Crystal; Space group; System; Theory; Remark; Result
Sr2Mg3AsP7; #8; -; AK13; -; "mean electronic dielectric constant ε∞ 7.861; polarization-averaged long-wavelength refractive index 2.804"
CsCO3; R-3c; -; TM; -; formation energy per atom -1.37 eV atom⁻¹
BaTiAs2; #194; (0001)-plane biaxial strain: +3.6%; SevenNet-0 (machine-learned potential); without LO-TO splitting; highest Γ-point phonon frequency 212 cm⁻¹
GaAl3N2Sb2; #156; -; hybrid DFT (HSE06); -; formation energy per atom -0.26 eV atom⁻¹
K2Be2PAs; #187; -; DFT (PBEsol); -; lowest optical phonon frequency at Γ (imaginary shown as negative) 73.03 cm⁻¹
BSi2As; I-42d; -; MACE-MPA-0 (machine-learned potential); -; bulk modulus B 79 GPa
VNb2Mo5; #139; -; hybrid DFT (HSE06); -; formation energy per atom -0.11 eV atom⁻¹
Hg2GeSiAs4; I-4; -2% uniaxial strain along [001]; PET-OMat-S (machine-learned potential); -; "total energy per atom referenced to zero strain 1.279 meV atom⁻¹; σ_uniaxial (tensile > 0) -0.788 GPa"
AlPO4; F-43m; on the lattice of AlVO4; DFT (r2SCAN); -; lowest optical phonon frequency at Γ (imaginary shown as negative) 191.6 cm⁻¹
CuHg2TlTe4; #8; -; r2SCAN+SOC; -; atomic volume 33.1 Å³/atom
TiPt5; #65; -; hybrid DFT (HSE06); without LO-TO splitting; highest Γ-point phonon frequency 224 cm⁻¹
Y3Au2Ga; #123; -; PET-OMat-S (machine-learned potential); -; formation energy per atom -0.79 eV atom⁻¹
Al5BN6; P31m; +2% uniaxial strain along [0001]; DFT (r2SCAN); -; average lateral strain -0.362 %
RuIn3; #136; [110] axis strained by +2.4%, remaining dimensions unchanged; DFT (r2SCAN); -; lowest optical phonon frequency at Γ (imaginary shown as negative) 48.44 cm⁻¹
Rb2GeF4Br2; #139; -; HSE06+BSE; -; "ground-state direct-exciton binding energy 2.166 eV; lowest optically allowed excitonic transition energy 4.075 eV; index of refraction n at a wavelength of 589 nm accounting for electron-hole attraction 1.671"
Ba2SrO3; #71; -; rigid-ion Morse (force field); -; lowest optical phonon frequency at Γ (imaginary shown as negative) 86.93 cm⁻¹
RaMgAsH; P3m1; -; DFT (r2SCAN); -; CBM effective mass 0.34 m_0
PdO2F; #20; -; hybrid DFT (HSE06); -; mean density of states in a window of roughly ±0.2 eV centred on EF 0.416 states/eV per atom
La6AsP3Se2; #5; (100)-plane biaxial strain: +1.6%; r2SCAN+SOC; -; "mean density of states in a window of roughly ±0.4 eV centred on EF 0.342 states/eV per atom; total energy per atom referenced to zero strain 5.369 meV atom⁻¹; direction-averaged in-plane stress σip (positive for tension) 1.873 GPa"
MoPdZn2; #123; -; DFT (r2SCAN); -; "basal-plane ρλ 8.940 10⁻¹⁶ Ω m²; ρλ along the c-axis 9.863 10⁻¹⁶ Ω m²"
LiZn2AlO4; #121; -; DFT (r2SCAN); without LO-TO splitting; highest Γ-point phonon frequency 710 cm⁻¹
Pt2Mo-type MoNi2; -; (001)-plane biaxial strain: -1.5%; hybrid DFT (HSE06); -; "mean density of states in a window of roughly ±0.2 eV centred on EF 0.441 states/eV per atom; Fermi-surface average of vF 5.911 10⁵ m/s; total energy per atom referenced to zero strain 8.297 meV atom⁻¹; direction-averaged in-plane stress σip (positive for tension) -7.806 GPa"
Zn4HgO5; #87; -; BLYP; -; mean density of states in a window of roughly ±0.2 eV centred on EF 0.092 states/eV per atom
Co2NiIn3; #12; -; DFT (PBEsol); without LO-TO splitting; highest Γ-point phonon frequency 227 cm⁻¹
Ge3C; R-3m; -; DFT (PBEsol); -; atomic volume 17.4 Å³/atom
NbCo3; #69; -; hybrid DFT (HSE06); -; computed energy gap 0.00 eV
AuZn; #141; -; MS2; -; "mean density of states in a window of roughly ±0.2 eV centred on EF 0.171 states/eV per atom; Fermi-surface average of vF 12.69 10⁵ m/s"
ZnSb2; #33; -; GAM; -; atomic volume 34.3 Å³/atom
CsRb2BiF6; #146; -; r2SCAN+rVV10; -; atomic volume 22.3 Å³/atom
YTi2Al4; I4/mmm; -; mBEEF; -; atomic volume 18.2 Å³/atom
TaNbWSi6; Fmm2; -; PET-MAD-S 1.6 (machine-learned potential); -; formation energy per atom -0.37 eV atom⁻¹
rhombohedral germanium(II) telluride; -; under biaxial strain of +1% in the (0001) plane, other dimensions fixed; DFT (r2SCAN); -; "total energy per atom referenced to zero strain 1.907 meV atom⁻¹; direction-averaged in-plane stress σip (positive for tension) 1.074 GPa"